{"formula": "Cu1 K1 S2 Zn1", "sg": "Cmme, no. 67", "xc": "DFT (r2SCAN)", "m_e* along c [m_e]": 0.37, "electron effective mass along the a axis [m_e]": 0.39, "b-axis electron effective mass [m_e]": 0.61}
{"formula": "rubidium tetrachloroaurate", "sg": "C2/c, no. 15", "xc": "r2SCAN+rVV10", "energy separation ΔE to the next valence band [eV]": 0.00}
{"formula": "Ag2 Ga1 Sr2", "sg": "C2/m, no. 12", "xc": "DFT (r2SCAN)", "average volume per atom [Å3/atom]": 27.6}
{"formula": "GdY3(PO4)4", "sg": "Cm", "xc": "DFT (r2SCAN)", "energy above hull (E_hull) [meV/atom]": 1, "cohesive energy per atom [eV atom⁻¹]": 6.43, "ρ [g/cm3]": 4.60}
{"formula": "Au1 Mg4 Rh1", "sg": "C2/m, no. 12", "xc": "DFT (r2SCAN)", "calculated bandgap [eV]": 0.00}
{"formula": "NaLiZnS2", "sg": "P3m1", "xc": "DFT (r2SCAN)", "energy separation ΔE to the next valence band [eV]": 0.00}
{"formula": "Ba2 Ga4 In1 Pd3", "sg": "P-4m2, no. 115", "xc": "DFT (r2SCAN)", "number of electrons in occupied 5p states per In atom": 2.3, "barycentre of the filled part of the In 5p band referenced to the Fermi energy [eV]": -3.22, "number of electrons in occupied 4s states per Ga atom": 1.3, "barycentre of the filled part of the Ga 4s band referenced to the Fermi energy [eV]": -6.12, "number of electrons in occupied 4p states per Ga atom": 2.2, "barycentre of the filled part of the Ga 4p band referenced to the Fermi energy [eV]": -2.57}
{"formula": "Sr2MgAg4In3", "sg": "P-4m2", "xc": "DFT (r2SCAN)", "small-sphere absorption in water over the 400–700 nm range [μm²/μm³]": 35, "small-sphere absorption in water over the 700–1350 nm range [μm²/μm³]": 4.0}